Computed values

| Crystal | Symmetry | Case | Functional | Remark | Result |
|---|---|---|---|---|---|
| cubic GaAs | - | complex of a gallium-on-arsenic antisite and a lithium interstitial defect, charge -1, atom: As with 4 Ga at 2.45 to 2.54 Å and 1 Li at 2.56 Å, 2.6 Å from the defect | r²SCAN ΔSCF | such values missed their lab check; one k-point can split like atoms by about 0.3 eV | As 3d binding energy shift with respect to the pristine bulk -0.24 eV; initial-state As 3d binding-energy shift with respect to the pristine crystal -0.20 eV; final-state contribution to the As 3d core-level shift relative to the perfect crystal -0.04 eV |
| ZnS | P63mc | wurtzite structure, in tension along [10-10], other stresses relaxed | RPBE | - | true stress at 13.8% elongation 8.26 GPa; true stress at 15% elongation 7.31 GPa |
| zircon-type ZrSiO4 | - | complex of a substitutional fluorine impurity at the oxygen site and a missing oxygen atom, charge +3, atom: O with 2 Si at 1.69 to 1.72 Å and 2 Zr at 2.38 to 2.53 Å, 1.7 Å from the defect | HSE06 ΔSCF on r²SCAN geometries | such values missed their lab check | O 1s binding energy shift with respect to the pristine bulk 2.96 eV |
| amorphous In-Ga-Zn-O (In:Ga:Zn = 1:3:6) | - | O atom (bonded to 1 Ga and 3 Zn; 3.26 Å from the defect) at interstitial H (charge -1; as H on metal; nearest metals In at 1.8 Å, Zn at 1.9 Å, Zn at 2.5 Å, Zn at 3.0 Å and Zn at 3.0 Å) | DFT-r2SCAN | not checked against measurements; a learned potential made the glass; usually not the lowest form at this charge; without the cell's charged background, about 0.2 eV higher per unit of positive charge; with the core hole its sign may differ | initial-state ΔBE(O 1s) vs. the O mean in the defect-free film 0.38 eV; initial-state O 1s core-level shift (CLS) from the same atom's binding energy in the pristine structure 0.07 eV |
| intermediate complex on the reactant side of the transition state for the gas-phase insertion Ta(CH3)3Cl2 + SiHCl → Ta(SiHCl2)(CH3)3Cl | - | S = 0 | r²SCAN-D4//ωB97X-D3(BJ) | not checked against measurements | H_rel (298 K, separated reactants as zero) -84.3 kJ mol⁻¹ |
| Ge DB backed by three Ge atoms near the Ge(001)/Al2O3 interface | - | 0.7 Å into the Ge from interface 1, the upper (001) face of Ge against Al2O3, total charge 0, reaction: Ge-H + H′2 → Ge-H′ + HH′ | r²SCAN + harmonic transition-state theory | one path at one site in one model; an end point may not be fully relaxed; more than one step, with one saddle converged; HSE06 and r2SCAN have different tops; only H's modes are counted; no tunnelling; not checked against measurements | kinetic isotope effect on the reverse rate constant, k_H/k_D, at 125 °C 3.0; kinetic isotope effect on the reverse rate constant, k_H/k_D, at 400 °C 2.4 |
| gas-phase dissociative ionization e⁻ + NbF5(OMe2) → NbF4(OMe2) + F⁺ + 2 e⁻ | - | - | B2GP-PLYP-D3(BJ)//ωB97X-D3(BJ) | not checked against measurements | thermodynamic threshold (T = 0 K) 22.79 eV |
| Si3N4 | No. 159 | α-Si3N4-type structure, pulled along [0001], all other stress components zero | RPBE | - | true stress at 15% elongation 42.7 GPa; true stress at 17.5% elongation 46.9 GPa; true stress at 20% elongation 50.0 GPa; true stress at 22.5% elongation 52.3 GPa; true stress at 24.3% elongation 53.0 GPa; true stress at 25% elongation 53.1 GPa |
| the reaction SiH3I* → SiH3* + I* on Si-terminated Mo5Si3(110) | - | - | RPBE//rev-vdW-DF2 | it probably has a faster way to split; only an estimate, as no saddle converged | E_a from the adsorbed reactant 0.44 eV; E_TS − E(gas-phase reactant) -0.11 eV |
| hydroxylated monoclinic HfO2(-111) slab carrying 2.3 terminal OH groups, 2.3 bridging OH groups and 2.3 H2O molecules per square nanometer of surface | - | C atom (bonded to 3 H and N; one of 8 alike) of intact adsorbed Hf(NMe2)4, surface concentration Γ = 0.76 nm⁻² | r²SCAN ΔSCF on r²SCAN+rVV10 geometries | not checked against measurements; at best metastable, as a reacted form is lower; a bond of the surface opens | carbon 1s core-electron binding-energy shift relative to C bonded to 3 H and N in gaseous Hf(NMe2)4, averaged over 8 such atoms -0.85 eV; initial-state contribution to the C 1s core-level binding-energy shift relative to C bonded to 3 H and N in gaseous Hf(NMe2)4, averaged over 8 such atoms 0.24 eV; screening (final-state) component of the C 1s XPS shift relative to the 8-atom average for C bonded to 3 H and N in free Hf[N(CH3)2]4 molecules -1.09 eV |
| ordered Hf0.5Zr0.5O2 | No. 7 | complex of a substitutional lanthanum impurity at the hafnium site and a substitutional yttrium impurity at the zirconium site, polar orthorhombic phase, Hf and Zr in alternate (001) planes, charge -1, spin 1/2, about C1 symmetry, nucleus: Zr with 7 O at 2.04 to 2.22 Å, 3.19 Å from the atom with the most spin | PBEsol on HSE06 geometries | this charge is never the stable one; the defect's images may have set the spin's place | C_Q(⁹¹Zr) 18.7 MHz; integrated spin magnetization in the atom's Voronoi volume -0.005 electrons |
| gaseous MgClBr | - | name: bromochloromagnesium | binary-encounter-Bethe (BEB) theory on G0W0 levels//ωB97X-D3(BJ) | this method missed its lab check | maximum total electron ionization cross section σ_max 10.4 Å² |
| net deposition reaction 5Ti(C6H6)2(g) + 3SiH3N(CH3)2(g) = Ti5Si3(s) + 10C6H6(g) + 3CH3NCH2(g) + 6H2(g) | - | - | RPBE//rev-vdW-DF2 | this method missed its lab check, putting depositions too far uphill | reaction energy from total electronic energies -4.71 eV; reaction free energy at 200 °C with each gas at 1 bar -12.02 eV; reaction free energy at 300 °C with each gas at 1 bar -13.42 eV; reaction free energy at 400 °C with each gas at 1 bar -14.81 eV |
| gaseous SiMe3(NHSiMe3) | - | name: hexamethyldisilazane (HMDS) | binary-encounter-Bethe (BEB) theory on G0W0 levels//ωB97X-D3(BJ) | not checked against measurements | total electron-impact ionization cross section Q_ion(10 eV) 0.134 Å²; total electron-impact ionization cross section Q_ion(12 eV) 0.917 Å²; total electron-impact ionization cross section Q_ion(15 eV) 3.80 Å²; total electron-impact ionization cross section Q_ion(20 eV) 10.8 Å²; total electron-impact ionization cross section Q_ion(30 eV) 20.4 Å²; total electron-impact ionization cross section Q_ion(50 eV) 27.6 Å² |
| wurtzite AlN with Ca on 8.33% of the cation sites and Ti on 8.33% of the cation sites | - | (0001) film at +2% biaxial strain, one quasi-random Al40Ca4Ti4N48 cell, lowest unconstrained path found for polarization reversal in 48 formula units | r²SCAN+rVV10 | - | V_TS per cation 22.66 Å3; transition-state c/a ratio 1.534; calculated E_gap (at the transition state) 2.02 eV |
| alpha-cristobalite SiO2 (101) surface, single silanol coverage 4.9 /nm² | - | reaction O-AlEt2* + O3 → O-AlEt(OOOEt)* (oxidant's insertion; following O-H* + AlEt3 → O-AlEt2* + C2H6; the grafted Al is bonded to one O and one OH of the surface), A = 1.63 nm² per surface cell | rev-vdW-DF2//r²SCAN+rVV10 | not checked against measurements; a barrierless path may exist; a lower path may exist; a spin crossing wasn't calculated; an electron probably moves on adsorption; its electronic state is in doubt; one determinant describes ozone poorly; the surface has already gained unpaired spins | E_a (relative to the adsorbed state) 0.20 eV |